Calculated properties

## gas-phase protolysis Ir(MeCp)(cod) + HI → Ir(cod)I + MeCpH, MeCpH: 1-methylcyclopentadiene, cod: 1,5-cyclooctadiene
ωB97M-V//ωB97X-D3(BJ) results
Eckart tunneling correction factor for the highest transition state at 100 °C: 1
Eckart tunneling correction factor for the highest transition state at 200 °C: 1
Eckart tunneling correction factor for the highest transition state at 300 °C: 1
Eckart tunneling correction factor for the highest transition state at 400 °C: 1

## D022 Al3Nb(112) / 4 atomic planes of hcp Ru(0001) / D022 Al3Nb(112) junction, bottom layer first, near-coincidence cell with 3, 13 and 3 surface unit cells, strain no more than 2.7%, twist angles between neighbouring crystals' close-packed directions θ_1 = 19°, θ_2 = 19°, parallel lead orientations (no twin)
PBEsol results
remark: the same calculation in r2SCAN missed its lab check; an idealized interface
W_ad of the Ru/upper Al3Nb interface: 4.24 J/m^2

## CdS (P63mc), extrinsic stacking fault on (0001), repeated every 51 Å
r2SCAN results
remark: not checked against measurements
calculated reference band gap, defect-free bulk: 1.640 eV

## gas-phase reaction Ru(dmpd)2 → Ru(dmpd) + dmpd, dmpd: 2,4-dimethylpentadienyl
a collision-limit estimate on ωB97M(2)//PBE0-D3(BJ) with Lindemann falloff results
remark: not checked against measurements; far from the other functionals
log10 of the upper limit to the rate constant in s⁻¹ at 300 °C in 100 Pa of N2: -23.8

## an isolated pair of neutral Ar and Bi atoms, lowest electronic state found, relative to the separate atoms
scalar-relativistic CCSD(T) results
remark: not checked against measurements; lacks spin-orbit coupling, which matters here
interaction energy ΔE_int at 1.6 Å: 22.01 eV
interaction energy ΔE_int at 1.8 Å: 11.07 eV
interaction energy ΔE_int at 2 Å: 5.861 eV
interaction energy ΔE_int at 2.2 Å: 3.397 eV
interaction energy ΔE_int at 2.4 Å: 2.255 eV
interaction energy ΔE_int at 2.6 Å: 1.357 eV

## gas-phase reaction GaMe2(iPr) → GaHMe2 + propene
ωB97M-V//PBE0-D3(BJ) results
remark: this method missed its lab check
enthalpy of activation at 298 K (one step): 147.0 kJ mol⁻¹
G_TS − G_reactants at 298 K and 1 bar, single step: 154 kJ mol⁻¹
G_TS − G_reactants at 500 K and 1 bar, single step: 157 kJ mol⁻¹
G_TS − G_reactants at 700 K and 1 bar, single step: 160 kJ mol⁻¹

## gaseous ReO(OH), name: hydroxooxorhenium
ωB97M-V//ωB97X-D3(BJ) results
change in cation energy upon geometry optimization from the neutral structure: -0.07 eV
energy change of the anion on relaxation from the neutral geometry: -0.20 eV

## reaction Ti(N(CH3)2)4* → Ti(CH3NCH2)(N(CH3)2)3* + H* on Si-terminated C54-TiSi2(111)
optB88-vdW//rev-vdW-DF2 results
remark: this method puts whole depositions too far uphill
surface reaction energy ΔE, each adsorbate in its own cell: 0.30 eV

## hydroxylated monoclinic ZrO2(-111), with 4.5 bridging OH per nm², O atom (bonded to C; one of 5 alike) of intact adsorbed Mo(CO)6, coverage 0.75 per nm²
r²SCAN ΔSCF on r²SCAN+rVV10 geometries results
remark: not checked against measurements
core-level O 1s binding-energy shift (relative to O bonded to C in gaseous hexacarbonylmolybdenum): -0.56 eV
initial-state part of the O 1s shift (relative to O bonded to C in gaseous hexacarbonylmolybdenum): 0.26 eV
final-state (screening) part of the O 1s shift (relative to O bonded to C in gaseous hexacarbonylmolybdenum): -0.82 eV

## fivefold site of ScF3(100), top Sc atom (originally bonded to 5 F) carrying 3 Cl (the surface has 3 F fewer), 1.62 nm² supercell
r²SCAN+rVV10 results
remark: a state may be metastable
Bader charge of the Sc atom: 2.19 e
Σq_Bader over the ligands: -2.14 e
outward displacement Δz of the scandium atom: 0.07 Å
length of the shortest bond between Sc and a surface atom: 1.97 Å
number of remaining Sc–surface bonds: 3

## PdAl(201) (P213, no. 198), outer planes as cut: Al/Al/Al/Pd at depths of 0.0/0.4/0.7/0.9 Å
optB88-vdW//rev-vdW-DF2 results
remark: not checked against measurements
work function Φ: 4.53 eV

## baddeleyite-type HfO2, interstitial titanium (Ti_i), total magnetization (μB): 1 for q = +3, 0 for q = +2
r²SCAN + one-dimensional multiphonon theory with HSE06 coupling results
remark: the spin is unsure; other routes probably dominate; depends on where the coupling is taken; such values missed their lab check badly, and real capture can be far faster
σ_n(T = 300 K) for direct multiphonon capture of an electron at a defect of charge +3: 1.8e-17 cm²

## polar orthorhombic (Pca21) HfO2 with Ti on 18.8% of the cation sites, stress-free, one quasi-random Hf26Ti6O64 cell, uniform polarization reversal with the polar and spacer layers swapping roles
HSE06 on r²SCAN+rVV10 geometries results
calculated band gap (at the transition state): 4.80 eV

## non-crystalline InGaZnO4 formed by cooling at 3 kelvin per picosecond, Zn atom (neighbours O at 1.94, 1.97, 2.02 and 2.06 Å; H at 1.81 Å; nearest metal Ga at 2.85 Å; 1.81 Å from the defect) at interstitial H (charge 0; as H on metal; nearest metals Zn at 1.8 Å, Zn at 1.9 Å, Ga at 2.5 Å, Zn at 2.8 Å and Ga at 3.2 Å)
r2SCAN results
remark: a learned potential made the glass; the structure isn't a minimum in HSE06; the isotropic part lacks core polarization; this form is never the stable one in HSE06
⁶⁷Zn Fermi contact coupling constant: -66.4 MHz
smallest-magnitude principal value of the ⁶⁷Zn hyperfine tensor: -52.3 MHz
principal value of A(⁶⁷Zn) with the second-largest magnitude: -63.5 MHz
principal ⁶⁷Zn hyperfine coupling constant of largest magnitude: -83.4 MHz

## ordered Ga0.125Al0.875N (Cm, no. 8), interstitial carbon (C_i), chemically ordered alloy, elemental reservoirs (Δμ_i = 0 for all species)
HSE06 results
remark: a lower state may be missing; not checked against measurements
formation energy (E_F = E_g/2): 6.47 eV
favored charge state for the Fermi level at the gap center: 1 e
formation energy E_f of the defect with charge +4 for a Fermi level at the top of the valence band: 0.18 eV
formation energy E_f of the defect with charge +2 for a Fermi level at the top of the valence band: 1.86 eV
formation energy E_f of the defect with charge +1 for a Fermi level at the top of the valence band: 3.85 eV
formation energy E_f of the defect with charge 0 for a Fermi level at the top of the valence band: 6.68 eV

## the reaction MoO(NH)Cl* → MoO(HCl)N* on Mo/N-terminated β-Mo2N(001)
r²SCAN+rVV10//rev-vdW-DF2 results
remark: the same calculation in rev-vdW-DF2 missed its lab check
activation energy from the adsorbed reactant: 2.65 eV